At the RPBE level, hawleyite (cadmium sulfide) (under uniaxial strain of +1.5% in the [111] direction) shows a strain energy per atom of 1.228 meV atom⁻¹ and a uniaxial stress σ (positive in tension) of 0.977 GPa.
At the PET-MAD-S 1.6 (machine-learned potential) level, ZrTiO4 (space group Pmn21) (+3% uniaxial strain along [100], other dimensions held) shows a strain energy per atom of 10.97 meV atom⁻¹ and a uniaxial stress σ (positive in tension) of 5.985 GPa.
According to PET-MAD-S 1.6+D3(BJ) (machine-learned potential), NaLuS2 (space group R-3m) (+3% uniaxial strain along [1-100]) has a strain energy per atom of 6.262 meV atom⁻¹ and a uniaxial stress σ (positive in tension) of 3.177 GPa.
At the CHGNet 0.3.0 (machine-learned potential) level, MnRh2O4 (space group Fd-3m) (-1.2% biaxial strain in the (001) plane) shows a strain energy per atom of 0.523 meV atom⁻¹ and a mean in-plane stress σ_∥ (positive = tensile) of -0.617 GPa.
According to r2SCAN, ThGa₂ (space group I4₁/amd) ((001) in-plane biaxial strain of +0.8%) has a strain energy per atom of 1.800 meV atom⁻¹ and a mean in-plane stress σ_∥ (positive = tensile) of 1.600 GPa.
According to SevenNet-0 (machine-learned potential), Nb₃MoO₈ (space group Cmmm) ((100) in-plane biaxial strain of -3%) has a strain energy per atom of 32.24 meV atom⁻¹ and a mean in-plane stress σ_∥ (positive = tensile) of -15.35 GPa.
According to PET-OMAD-S (machine-learned potential), anti-CdI2-type Ti2O (space group P-3m1) (-4.5% biaxial strain in the (0001) plane) has a strain energy per atom of 48.43 meV atom⁻¹ and a mean in-plane stress σ_∥ (positive = tensile) of -15.03 GPa.
At the PBEsol level, Ga₃Al₃As₂Sb₄ (space group Cm) ((100) in-plane biaxial strain of -1.6%) shows a strain energy per atom of 5.581 meV atom⁻¹ and a mean in-plane stress σ_∥ (positive = tensile) of -2.036 GPa.
According to PET-OMat-S (machine-learned potential), K2SeBr6 (space group Fm-3m) (+0.5% uniaxial strain along [110]) has a strain energy per atom of 0.023 meV atom⁻¹ and a uniaxial stress σ (positive in tension) of 0.050 GPa.
At the GFN1-xTB (tight binding) level, WMoSe4 (space group P-3m1) (-0.5% uniaxial strain along [11-20]) shows a strain energy per atom of 0.224 meV atom⁻¹ and a uniaxial stress σ (positive in tension) of -0.748 GPa.
At the PBE+D3(BJ) level, aluminum chloride (AlCl₃) (space group C2/m) ((001) in-plane biaxial strain of -0.75%) shows a strain energy per atom of 0.857 meV atom⁻¹ and a mean in-plane stress σ_∥ (positive = tensile) of -0.741 GPa.
At the PET-MAD-S 1.6 (machine-learned potential) level, TiHfCN (space group P4/mmm) (biaxially strained by +2% in the (001) plane, cell otherwise fixed) shows a strain energy per atom of 16.06 meV atom⁻¹ and a mean in-plane stress σ_∥ (positive = tensile) of 11.06 GPa.
At the r2SCAN level, Mg₂CdZn₃O₆ (space group Cm) (under uniaxial strain of -2.25% in the [001] direction) shows a strain energy per atom of 2.034 meV atom⁻¹ and a uniaxial stress σ (positive in tension) of -2.255 GPa.
At the SevenNet-l3i5 (machine-learned potential) level, MoCo2Al (space group Fm-3m) (-1.5% uniaxial strain along [001]) shows a strain energy per atom of -0.504 meV atom⁻¹ and a uniaxial stress σ (positive in tension) of 0.808 GPa.
According to PBEsol, wurtzite zinc oxide (space group P6₃mc) ((0001) in-plane biaxial strain of +1.5%) has a strain energy per atom of 2.844 meV atom⁻¹ and a mean in-plane stress σ_∥ (positive = tensile) of 3.138 GPa.
At the SevenNet-l3i5+D3(BJ) (machine-learned potential) level, BaSrHf₂O₆ (space group Pmm2) (biaxially strained by +3% in the (100) plane, cell otherwise fixed) shows a strain energy per atom of 29.85 meV atom⁻¹ and a mean in-plane stress σ_∥ (positive = tensile) of 9.979 GPa.